First-principles data

At the HSE06 ΔSCF on r²SCAN geometries level, a vacancy of Sc in cubic Sc2O3 (Ia-3) (charge -3, on the Sc site with 6 O at 2.12 Å, atom: Sc with 6 O at 1.99 to 2.23 Å, 3.2 Å from the defect) (remark: such values missed their lab check, which had only other elements) shows a Sc 2p core-level shift relative to the same site in the perfect crystal of -1.04 eV and a Sc 2p core-level binding energy shift relative to the average over Sc sites in the perfect crystal of -1.07 eV.